orthorhombic Hf1 O2 [#29], Y atom occupying a Hf lattice site, charge 0, spin 1/2, about C1 symmetry, nucleus: Hf with 7 O at 2.02 to 2.22 Å, 2.2 Å from the atom with the most spin by HSE06 (remark: a lower, rearranged state exists; the defect's images may have set the spin's place; the electron may be partly the host's own; the isotropic part lacks core polarization) → ¹⁷⁷Hf HFC principal value A$_{ii}$ (lowest in magnitude) -21.1 MHz, hafnium-177 hyperfine interaction tensor eigenvalue with the middle absolute value -22.5 MHz, largest-magnitude principal value of the ¹⁷⁷Hf hyperfine tensor -24.1 MHz